DFT results

the reaction Rh(CH2CHCH2)3* → Rh(CH2CHCH2)2* + CH2CHCH2* on Rh(211) precovered with 7.3 CO per nm², 1.78 nm² cell
functional: rev-vdW-DF2
Rh-C distance in the transition state (breaking bond): 2.39 Å
magnitude of the transition state's imaginary frequency (rigid slab): 52 cm-1
net Bader charge on the adsorbate in the transition state: 0.27 e
zero-point correction to the forward barrier: -0.02 eV